Mo2O3 (molybdenum(III) oxide) in #167, (0001)-oriented surface
functional: r2SCAN
work function: 4.6 eV

TaPt2Be in #123, (102)-oriented surface
functional: r2SCAN
work function: 5.1 eV